Computed values

Formula	Space group	Case	Method	Remark	Result
wurtzite AlN	P63mc	interstitial O, charge 0, atom: Al with 1 O at 1.73 Å and 3 N at 1.86 to 1.88 Å, 1.7 Å from the defect	HSE06 ΔSCF on r²SCAN geometries	such values missed their lab check, which had only other elements	ΔBE(Al 2p) vs. defect-free bulk 0.07 eV
CO<sub>2</sub>(ads) → CO(ads) + O(ads) on Al-terminated Al<sub>3</sub>Ti(110)	-	-	harmonic transition-state theory on RPBE//rev-vdW-DF2	-	log10 of the forward rate coefficient in s⁻¹ at 200 °C 12.3; log10 of the forward rate coefficient in s⁻¹ at 300 °C 12.5; log10 of the forward rate coefficient in s⁻¹ at 400 °C 12.6; lg(k<sub>rev</sub>/s⁻¹) at 300 °C, site-normalised, unit coverages -1.3; log₁₀ of the surface reaction probability per collision from the gas phase at 300 °C -3.8
a-SiC:H (42 at.% H, Si<sub>40</sub>C<sub>44</sub>H<sub>60</sub>)	-	reaction Si-CH3 + H2O → Si-OH + CH4 of one molecule with one Si-CH3 bond, at one 1.89 Å bond picked as typical, with the attacked Si bonded to 4 C, and the leaving C to 3 H and 1 Si at angles of 104°, 109° and 122° to the bond, in the product	r²SCAN+rVV10	the glass is a bond-switching model	d(Si–O) between the attacked atom and the O from the molecule 1.67 Å
gas-phase dissociation Te(vinyl)⁺ → Te + C2H3⁺	-	-	ωB97M-V//ωB97X-D3(BJ)	not checked against measurements	dissociation energy at 0 K 2.84 eV
zinc blende ZnO with Ca on 33.3% of the cation sites	-	stress-free, one quasi-random Zn32Ca16O48 cell	LDA	not checked against measurements	unit-cell parameter a 4.676 Å
S substituting for Cu at the metastable form of the Σ5 (310)[001] symmetric tilt grain boundary in θ-CuAl2	-	one solute atom per 0.91 nm²	RPBE	not checked against measurements	Rice-Wang embrittlement energy per solute atom, signed negative for embrittlers and positive for cohesion enhancers, solute at its lowest-energy site on either fracture surface -0.81 eV
orthorhombic tungsten difluoride dioxide (WO<sub>2</sub>F<sub>2</sub>)	Cmcm	-	rev-vdW-DF2	not checked against measurements; has imaginary modes	ΔE<sub>f</sub> (from solid W and O₂ gas and F₂ gas) -2.5 eV atom⁻¹
Br⁻ formation from gaseous BCl<sub>2</sub>Br by electron-induced ion-pair dissociation, leaving BCl<sub>2</sub>⁺	-	-	PBE0-D3(BJ)//ωB97X-D3(BJ)	not checked against measurements	thermochemical threshold at 0 K 8.41 eV
copper–iridium neutral-atom pair in isolation	-	lowest state found, head-on (180° c.m. scattering), c.m. energies	scalar-relativistic r²SCAN	not checked against measurements	minimum interatomic separation R<sub>min</sub> in a collision at 300 eV 0.870 Å; minimum interatomic separation R<sub>min</sub> in a collision at 1000 eV 0.655 Å; minimum interatomic separation R<sub>min</sub> in a collision at 3000 eV 0.4823 Å
B2 ScAg	Pm-3m	-	PBEsol	not checked against measurements	specific Sharvin conductance, (001) plane 0.673 ×10¹⁵ S/m²; specific Sharvin conductance, (110) plane 0.746 ×10¹⁵ S/m²; specific Sharvin conductance, (111) plane 0.776 ×10¹⁵ S/m²; ballistic conductance per area, mean over all planes 0.742 ×10¹⁵ S/m²
cubic platinum (Pt)	Fm-3m	vacancy-trapped oxygen, O coordinated by 3 Pt, vacancy formation energy included, O from H<sub>2</sub>O releasing H<sub>2</sub>	PBEsol on rescaled r²SCAN geometries	not checked against measurements; run without spin, though r2SCAN would give the crystal moments	solution energy without ZPE correction 3.96 eV; zero-point-corrected dissolution energy (zero-point term from r²SCAN) 3.75 eV
MoSi2	I4/mmm	free-standing 1.65 nm diameter [110] nanowire, 72 atoms per repeat, as Mo24Si48	r2SCAN	-	average change in bond distances from the unrelaxed bulk cut to the optimized geometry -0.8 %; maximum wire width measured from nucleus to nucleus 15.6 Å
gaseous CHBr	-	name: bromomethylene	PBE0-D3(BJ)//ωB97X-D3(BJ)	a ground state's spin is unsure	vertical IE 9.41 eV; adiabatic ionization energy 8.83 eV
anatase-structured TiO<sub>2</sub>–ZrO<sub>2</sub> ordered as a (001) superlattice	-	3 and 1 cation planes in turn, stress-free, space group P21, the ideal anatase cell's axes a ≤ b	LDA	not checked against measurements	mean Ti polar displacement along the a axis 0.010 Å; mean Ti polar displacement ⟨u<sub>b</sub>⟩ 0.010 Å; c component of the average Ti polar displacement 0.000 Å
amorphous multicomponent oxide with In, Ga and Zn cations in a mole ratio of 2:1:1	-	O atom (bonded to 1 In, 1 Ga and 2 Zn; 3.73 Å from the defect) at interstitial H (charge -1; as a hydroxyl; nearest metals Ga at 2.4 Å, In at 2.7 Å, In at 2.9 Å, Zn at 2.9 Å and In at 3.1 Å)	LAK on r²SCAN geometries	such values missed their lab check; a learned potential made the glass; the structure isn't a minimum in HSE06; it may ionize in a larger cell; metals trap two of the electrons, and in HSE06 such forms are almost never as stable as charge +1; includes a lasting rearrangement of the glass	¹⁷O quadrupole coupling constant (C_Q) 2.70 MHz
TiI4 on the Si/Ti-terminated C54 TiSi2(131) surface (a < b < c setting)	-	-	RPBE//rev-vdW-DF2	the same calculation in rev-vdW-DF2 missed its lab check on binding energies; some starts fell apart, so it may be short-lived	Gibbs free energy change on adsorption (harmonic) at 200 °C and 10 Pa -0.56 eV; Gibbs free energy change on adsorption (harmonic) at 300 °C and 10 Pa -0.28 eV; Gibbs free energy change on adsorption (harmonic) at 400 °C and 10 Pa 0.00 eV
unpassivated, adsorbate-free p(2x2) Si(100) with asymmetric surface dimers	-	reaction GeCl4 → GeCl3* + Cl*, surface cell area 1.18 nm², p = 10 Pa	transition-state theory on r²SCAN+rVV10	this method missed its lab check on sticking probabilities; a lower path may exist; a lower, reacted state exists	Arrhenius activation energy of the surface reaction starting from the adsorbed state at 250 °C 0.09 eV; base-10 logarithm of the Arrhenius A factor for reaction from the adsorbed precursor state in s⁻¹ at 250 °C 12.3; log10 of the first-order rate constant for reaction of the adsorbed species, in s⁻¹, at 250 °C 11.4; log10 of the reverse rate constant in s⁻¹ at 250 °C -15.0; log10 of the reactive sticking probability at 250 °C -1.0
MeCHO adsorbed on amorphous Si2N2O with 1.7 NH2, 3.4 OH and 3.4 NH per nm²	-	coverage 0.85 per nm², reacted: C2H6NO (with NH2 from the surface, on Si)	rev-vdW-DF2//r²SCAN+rVV10	not checked against measurements; one small patch, and a learned potential made the glass; the surface is metastable, as it has a lower form; other products may be lower	energy of reactive adsorption from the gas phase, negative for exothermic adsorption -1.18 eV
(CH3)2NNH2 adsorbed on Ru(0001) precovered with 1.3 dmbd per nm²	-	1.59 nm² cell, dmbd: 2,3-dimethylbutadiene	r²SCAN+rVV10//rev-vdW-DF2	the same calculation in rev-vdW-DF2 missed its lab check on clean surfaces; the clean surface's cell may differ in width	change in adsorption energy relative to the clean surface (positive = weaker binding) 0.37 eV
P21/c Hf<sub>0.5</sub>Zr<sub>0.5</sub>O<sub>2</sub> with 12.5% of the cations replaced by Gd and 12.5% by Nb	-	fully relaxed Hf<sub>12</sub>Zr<sub>12</sub>Gd<sub>4</sub>Nb<sub>4</sub>O<sub>64</sub> supercell, one special quasi-random structure	r2SCAN	not checked against measurements	one third of the trace of the optical dielectric tensor 4.85
I⁻ formation from gaseous CFBrI by electron-induced ion-pair dissociation, leaving CFBr⁺	-	-	ωB97M-V//ωB97X-D3(BJ)	not checked against measurements	thermochemical threshold at 0 K 8.09 eV
tetragonal ScAg<sub>2</sub>	I4/mmm	crystal structure from r2SCAN	PBEsol + Boltzmann transport with a constant relaxation time	the same calculation in r2SCAN missed its lab check on Hall coefficients for a constant mean free path; the mean Hall coefficient's sign depends on the scattering that is assumed	ordinary low-field Hall coefficient R<sub>H</sub> for B ∥ a at 295 K (negative for electrons) -2.99 ×10⁻¹⁰ m³/C; normal Hall coefficient at 295 K in a weak magnetic field parallel to c (negative for n-type conduction) 1.23 ×10⁻¹⁰ m³/C; direction-averaged ordinary low-field Hall coefficient R<sub>H</sub> at 295 K (negative for electrons) -1.58 ×10⁻¹⁰ m³/C
Si in place of one Ti atom 0.2 Å below the Si/Ti-terminated Ti5Si3(0001) surface	-	-	r²SCAN+rVV10 on rescaled rev-vdW-DF2 geometries	the same calculation in rev-vdW-DF2 missed its lab check on pure metals; the slab may have a lower magnetic state; a whole plane shifted sideways, so it may depend on the slab's size	ΔE<sub>sub</sub> (Si from Si(s), Ti to Ti(s)) 0.54 eV; segregation energy relative to the equivalent site 5.1 Å below the surface (negative if this site is favored) -1.96 eV
Al(CH3CH(CH2)CH3)3 adsorbed on Al/Ni-terminated NiAl(110) precovered with 7.3 CO per nm²	-	slab cell with a surface area of 1.64 nm²	optB88-vdW//rev-vdW-DF2	the same calculation in rev-vdW-DF2 missed its lab check on clean surfaces; it may split as it lands; an adsorbed state may be short-lived; it binds differently on the clean surface	change in adsorption energy relative to the clean surface (positive = weaker binding) 0.34 eV